The reaction [C2H3O2]* + Ta(NMe2)5 → NMe2* + [C2H3O2]Ta(NMe2)4* (Ta(NMe2)5 = pentakis(dimethylamido)tantalum) at a full inhibitor layer of acetic acid (bound by AcOH → C2H3O2* + ½ H2; 5.2 per nm²), less one molecule per cell, on bare TaN(100), cubic phase, distorted (1.54 nm² supercell) was studied in optB88-vdW//r2SCAN+rVV10 (remark: not checked against measurements; its electronic state is in doubt; other bonds change too; the ideal slab's distortion is peculiar to this cell), where its ΔE, separated reactants → adsorbed products equals -0.31 eV.

Bis(acetylacetonato)dioxomolybdenum adsorbed on a full inhibitor layer of acetylacetone (enol) (bound by Hacac → C5H7O2* + ½ H2; 2.7 per nm²) on clean (110) facet of W (1.48 nm² supercell) was studied in r2SCAN+rVV10 (remark: not checked against measurements), where its molecular E_ads, negative for exothermic adsorption equals -0.92 eV.

Within transition-state theory on HSE06-D3(BJ)//r2SCAN+rVV10, the reaction O-H* + Ru(tmm)(CO)3 → O-Ru(CO)3(tmm·H)* (Ru(tmm)(CO)3 = tricarbonyl(trimethylenemethane)ruthenium) at a full inhibitor layer of (dimethylamino)dimethyl(octyl)silane (bound by SiMe2(nOct)(NMe2) + H* → SiC10H23* + C2H7N; 2.8 per nm²), less one molecule per cell, on a-SiO2 with a surface OH coverage of 4.1 per nm² (10 Pa gas pressure, 1.45 nm² cell) (remark: not checked against measurements; one patch of a glass that a learned potential made; the product can fall back, so it assumes a further step that takes 1 s; the reference layer relaxed to a lower form; the slab has a lower form; with estimated vibrations) is found to have a common logarithm of the net per-site reaction rate in s⁻¹ at 150 °C, competition from other reactions ignored of -14.1, a common logarithm of the net per-site reaction rate in s⁻¹ at 250 °C, competition from other reactions ignored of -12.2 and a common logarithm of the net per-site reaction rate in s⁻¹ at 350 °C, competition from other reactions ignored of -12.3.

The reaction [C4H11O3Si]* + HfCl4 → Cl* + [C4H11O3Si]HfCl3* at a full inhibitor layer of butyltrihydroxysilane (bound by Si(nBu)(OH)3 → SiC4H11O3* + ½ H2; 5.1 per nm²), less one molecule per cell, on clean (0001) facet of Ru (10 Pa gas pressure, 1.57 nm² cell) was studied in transition-state theory on optB88-vdW//r2SCAN+rVV10 (remark: not checked against measurements; a higher saddle may lie on the way; from a constrained structure, not a true saddle; the reference layer relaxed to a lower form; the top may be a constrained point on the way into the layer; with estimated vibrations), where its log k (base 10, k in s⁻¹) for the surface reaction from the adsorbed state at 250 °C equals 4.8.

Within transition-state theory on r2SCAN+rVV10, the reaction O-H* + HfCl4 → O-HfCl3* + HCl at a full inhibitor layer of hexafluoroacetylacetone (enol) (bound by Hhfac + OH* → C5HO2F6* + H2O; 2.5 per nm²) on amorphous HfO2 with 6.7 OH per nm² (1.19 nm² cell, gas at 10 Pa) (remark: not checked against measurements; from a constrained structure, not a true saddle; one patch of a glass that a learned potential made; with estimated vibrations) is found to have a log10 of the prefactor of the reaction from the adsorbed state in s⁻¹ at 250 °C of 13.1.

Within rev-vdW-DF2//r2SCAN+rVV10, the reaction Ru(acac)2(CO)2 → C12H13O6Ru* + H* (by C-H scission, with the H going to the surface's N; Ru(acac)2(CO)2 = bis(acetylacetonato)dicarbonylruthenium) on pristine (100) surface of TiN (1.78 nm² supercell) (remark: r2SCAN+rVV10 missed its lab check on barriers) is found to have an apparent activation energy relative to the separated reactants of -1.53 eV.

Within RPBE//r2SCAN+rVV10, the reaction RuCp2 → C10H9Ru* + H* (by C-H scission; RuCp2 = bis(cyclopentadienyl)ruthenium) on amorphous-like RuO2 layer on Ru(0001) with 3.8 surface OH per nm² (modelling Ru's native oxide) (1.57 nm² supercell) (remark: not checked against measurements; its electronic state is in doubt; one patch of a glass that a learned potential made) is found to have a ΔE, separated reactants → adsorbed products, annealed surface of 2.50 eV.

The reaction Ru(tmm)(CO)3 → C7H5O3Ru* + H* (by C-H scission; Ru(tmm)(CO)3 = tricarbonyl(trimethylenemethane)ruthenium) at a full inhibitor layer of butylphosphonic acid (bound by BuPO3H2 → PC4H10O3* + ½ H2; 5.4 per nm²), less one molecule per cell, on clean (0001) facet of Co (1.47 nm² supercell) was studied in rev-vdW-DF2//r2SCAN+rVV10 (remark: not checked against measurements; an unconfirmed saddle; the inhibitors move aside, over an unknown barrier; the top may be a constrained point on the way into the layer), where its apparent activation energy relative to the separated reactants equals 1.97 eV, its reaction barrier from the adsorbed state equals 2.56 eV and its ΔETS, inhibited minus uninhibited surface, each at its best site equals 4.16 eV.

The reaction O-H* + MoCl5 → O-MoCl4* + HCl at a full inhibitor layer of acetic acid (bound by AcOH + OH* → C2H3O2* + H2O; 3.4 per nm²) on a-WO3 with 4.1 OH/nm² (W native oxide model) (1.46 nm² supercell) was studied in r2SCAN+rVV10 (remark: an unconfirmed saddle; may be too low, as electrons probably enter the slab's coarsely sampled conduction band; one patch of a glass that a learned potential made), where its d(H–Cl) of the reacting pair at the TS equals 1.49 Å, its d(Mo–O) of the reacting pair at the TS equals 1.85 Å, its d(O–H) of the reacting pair at the TS equals 1.31 Å and its d(Mo–Cl) of the reacting pair at the TS equals 2.71 Å.

Within rev-vdW-DF2//r2SCAN+rVV10, bis(acetylacetonato)dicarbonylruthenium adsorbed on a full inhibitor layer of butanethiol (bound by BuSH → C4H9S* + ½ H2; 6.1 per nm²) on clean (111) facet of Cu (1.48 nm² supercell) (remark: not checked against measurements) is found to have a molecular E_ads, negative for exothermic adsorption of -0.36 eV.

The reaction MoCl5 → MoCl4* + Cl* on clean CoSi2(111) surface with Si-Co-Si trilayer termination (1.10 nm² supercell) was studied in RPBE//r2SCAN+rVV10 (remark: not checked against measurements), where its ΔE, separated reactants → adsorbed products equals -0.94 eV.

The reaction MoCl5 → MoCl4* + Cl* at a full inhibitor layer of bis(dimethylamino)dimethylsilane (bound by SiMe2(NMe2)2 + H* → SiC4H12N* + C2H7N; 2.0 per nm²) on amorphous MoO3 with 4.1 OH per nm² (a model of molybdenum's native oxide) (1.46 nm² cell) was studied in r2SCAN+rVV10 (remark: not checked against measurements; an unconfirmed saddle; one patch of a glass that a learned potential made), where its apparent activation energy relative to the separated reactants equals -0.83 eV and its ΔETS, inhibited minus uninhibited surface, each at its best site equals -0.05 eV.